First-principles data

Task: estimate the HISS result for NaO₂Br [P2₁/c].
Answer: computed minimum direct band gap 4.584 eV

Q: What does r²SCAN-L give for a (0 1 0) slab of Ca₅As₄P₄ [C2/m] (18.1 Å film)?
A: The computed minimum direct band gap is 1.372 eV.

Task: estimate the r²SCAN result for the (0001) surface of ScIr2Ga4 [R-3m] (20.7 Å film).
Answer: work function Φ 4.2 eV

Q: What does rev-vdW-DF2 give for neutral Pdᵢ in Ca₂Pd₄AlGe₃ [P4̄m2] (30-atom cell, from the pure elements) (remark: doubtful: it includes the strain energy of another functional's geometry)?
A: The E_form is 1.1 eV.

Q: What does MACE-MPA-0 (machine-learned potential) give for a (1 0 0) slab of Ga₂AlN₂As [Imm2] (3.4 Å film)?
A: The surface energy γ is 0.6 J m-2.

Q: What does GGA-PBEsol give for Mg₄In₃ [P6₃/m]?
A: The computed VBM–CBM gap is 0.0 eV.

Q: What does AM05 give for In6NSb3As2 [Cm]?
A: The mean density of states in a window of roughly ±0.4 eV centred on EF is 0.138 states/eV per atom.

Task: estimate the GGA-PBEsol result for neutral V_Zn (site 1 of 3) in HgZn₅Te₆ [R3] (24-atom cell, from the pure elements).
Answer: E_form 2.2 eV

Task: estimate the r²SCAN result for Mg2In4AlZnSn4 [I222].
Answer: mean bond length at the Al site for 12-fold coordination 3.120 Å

Q: What does HSE give for a sheet of SnI2 [C2/m] (1 layer)?
A: The E_vac − E_CBM is 3.6 eV.

Task: estimate the r²SCAN result for Bi_Mn in CuAu-I-type MnPd (1 in 16).
Answer: substitution energy E_sub 1.0 eV

Q: What does r²SCAN+SOC give for a (112̄0) slab of SrCu [R3̄m] (8.5 Å film) (remark: doubtful)?
A: The mean density of states in a window of roughly ±0.2 eV centred on EF is 0.481 states/eV per atom.

Task: estimate the HSE result for a (112̄0) slab of La₂SbSe [R3̄m] (8.9 Å film).
Answer: work function Φ 3.0 eV

Q: What does r²SCAN give for ordered Mg₀.₅Zn₀.₅Hf₂ [P4/mmm]?
A: The E_form is -0.1 eV atom⁻¹.

Task: estimate the HSE result for the (001) surface of Fe5Ni6Ge [Immm] (10.5 Å film) (remark: doubtful: it includes the strain energy of another functional's geometry).
Answer: surface energy γ 2.2 J m-2

Q: What does HSE give for neutral Ti_Al in BaAl₂Ti₂O₈ [P3̄] (26-atom cell)?
A: The computed largest gap near EF is 4.825 eV, the computed E_LUMO − E_HOMO is 0.372 eV, the total spin magnetic moment of the cell is 1 μ_B and the largest on-site spin moment is 0.608 μ_B.